Computed values

HISS predicts that interstitial H near the interface of SiO2 on 4H-SiC(11-20) (2.2 Å into the amorphous SiO2 from interface 1, bonded to 1 O at charge +1, bonded to 1 O at charge -1) (remark: one site in one model; shallow levels aren't counted; includes a wider rearrangement of the stack; the defect moves or rebonds away from this site; the H stays a proton, with its electrons on the stack's own atoms; its depth differs with its charge) has a thermodynamically stable charge state with E_F at the 4H-SiC valence band maximum of 1 e and a q at E_F = E_CBM (4H-SiC) of -1 e.